DFT results

formula	space group	system	method	result
(001) L10-ordered MnIr surface	-	top layer half a plane of Mn, then Ir	r2SCAN	outward displacement of the outermost Mn atoms relative to the slab centre -0.21 Å
(101) scheelite-type YVO₄ surface	-	top layer Y, then O	r2SCAN	outward displacement of the outermost Y atoms relative to the slab centre -0.35 Å
(11̄0) triclinic Ag₃SbF₁₂ surface	P1̄	top layer F, then F and F	r2SCAN	outward displacement of the outermost F atoms relative to the slab centre 0.00 Å
(0001) rhombohedral TlLuSe₂ surface	R3̄m	top layer half a plane of Tl, then Se	r2SCAN+rVV10	outward displacement of the outermost Tl atoms relative to the slab centre -0.39 Å